AlBSb2 [#156], Te_Sb defect (next to 1 Al and 3 B), on 1 of 18 sublattice sites | PET-OMat-S (machine-learned potential) | substitution energy 0.57 eV